An H atom (of a hydroxyl; nearest O at 0.984 and 1.74 Å; its O has Zn at 1.99 Å (which has 5 O), Zn at 2.00 Å (4 O), In at 2.24 Å (7 O)) at interstitial H (charge -1; as a hydroxyl; nearest metals Ga at 2.4 Å, Zn at 2.5 Å, Zn at 2.6 Å, In at 2.7 Å and In at 2.8 Å) in melt-quenched amorphous InGaZnO4 (quench rate 3 K/ps) was studied in LAK on r²SCAN geometries (remark: such values missed their lab check, which had only other elements; a learned potential made the glass; metals trap two of the electrons, and in HSE06 such forms are almost never as stable as charge +1; includes a lasting rearrangement of the glass), where its quadrupole coupling C_Q of ²H equals 0.225 MHz and its field-gradient asymmetry η equals 0.03.